Calculated properties

Formula, Space group, Functional, Remark, Result
C₃₂H₃₀CoN₂O₁₀, P1̄, r2SCAN+rVV10, -, effective density of valence states at 300 K 4e+20 per cm³; distance to the next valence band of its spin 0.02 eV; distance to the valence top of the other spin 0.54 eV
Ta₃W(PO₄)₆, R3, r2SCAN+U, -, gap slope with pressure 19.8 meV/GPa; calculated gap slope with log volume -1.26 eV; calculated least direct gap slope with log volume -1.19 eV; log moment slope with log volume -0.01; hydrostatic bulk modulus 63.4 GPa
Sr₂NiCu, P6₃/mmc, r2SCAN+rVV10, "metallic, and in good metals electrons carry most of the heat", bulk over shear modulus 2.55; longitudinal sound speed 3.17 km/s; transverse sound speed 1.61 km/s; mean sound speed 1.80 km/s; Debye temperature 174 K; minimum lattice thermal conductivity 0.37 W/(m K)
CaYCuZn, P4mm, r²SCAN, -, mean Bader basin volume (Ca) 15.4 Å³; mean Bader basin volume (Y) 17.0 Å³; mean Bader basin volume (Cu) 28.2 Å³; mean Bader basin volume (Zn) 29.4 Å³
Zr6CuBi2, P-62m, r²SCAN, -, "electrons per atom (filled shells, Zr 4d) 3.1; band centre from the Fermi level (filled shells, Zr 4d) -1.50 eV; electrons per atom (filled shells, Cu 3d) 9.5; band centre from the Fermi level (filled shells, Cu 3d) -3.65 eV; electrons per atom (filled shells, Bi 6s) 1.6; band centre from the Fermi level (filled shells, Bi 6s) -11.71 eV"
ordered Mg₀.₄Cd₀.₆Se, I4̄m2, r2SCAN+rVV10, -, electron mass (in the ab plane) 0.16 m_e; electron mass (along c) 0.17 m_e
Y₈MgS₄, I4/m, r2SCAN+rVV10, -, absorption of a small sphere in water (400 to 700 nm) 26 μm²/μm³; absorption of a small sphere in water (700 to 1350 nm) 9.1 μm²/μm³
Li₂PuN₂, P3̄m1, r²SCAN, -, sunlight absorbed by an opaque piece 73 %; daylight through a 10 nm film 67 %; mean interband ε2 from 800 to 2500 nm 7.4
SrIn₄, I4/mmm, r²SCAN, -, mean Bader basin volume (Sr) 23.0 Å³; mean Bader basin volume (In) 30.7 Å³
Zr₃Pd₄Sb₄, I4̄2m, r²SCAN, -, shear modulus 45.9 GPa; Young's modulus 121 GPa; Poisson ratio 0.32; density 7.81 g/cm³; hydrostatic bulk modulus 111 GPa; universal anisotropy index 0.17
TiMnPd4, C2/m, r²SCAN, -, net moment 0.0 μB/atom
Li₃Mg₅GeBi₃, R3m, r2SCAN+rVV10 shifted to the HSE06 gap, -, refractive index at long wavelengths 3.33; electronic permittivity 11.1; refractive index at 589 nm 4.17; birefringence at long wavelengths 0.028; birefringence at 589 nm 0.086; onset of direct absorption at 1 per μm 1.22 eV
dysprosium niobate, C2/c, r²SCAN, -, mean electron mass 1.90 m_e
BaGa2Sn2, I4/mmm, r²SCAN, -, calculated band gap 0.0 eV
TiPdP, Pnma, r²SCAN, -, "electrons per atom (filled shells, Ti 3d) 3.0; band centre from the Fermi level (filled shells, Ti 3d) -2.39 eV; electrons per atom (filled shells, Pd 4d) 9.1; band centre from the Fermi level (filled shells, Pd 4d) -4.53 eV; electrons per atom (filled shells, P 3p) 3.9; band centre from the Fermi level (filled shells, P 3p) -5.10 eV"
Bi₃In₄S₁₀, P1̄, r²SCAN, -, "electrons per atom (filled shells, Bi 6s) 1.9; band centre from the valence band top (filled shells, Bi 6s) -10.37 eV; electrons per atom (filled shells, Bi 6p) 2.2; electrons per atom (filled shells, In 5s) 0.9; band centre from the valence band top (filled shells, In 5s) -6.18 eV; electrons per atom (filled shells, In 5p) 1.5"